Calculated properties

Crystal	System	Functional	Remark	Conduction band minimum below the vacuum level [eV]
HfSe2	free-standing 2D crystal	HSE06@PBE	-	4.6
FeMnCl4	free-standing 2D crystal	PBEsol+U	-	4.1
Ga4TeSeS2	sheet, +1% biaxial strain in its plane	PBEsol	doubtful	4.4
WS2	sheet, +2% biaxial strain in its plane	HSE06	-	4.4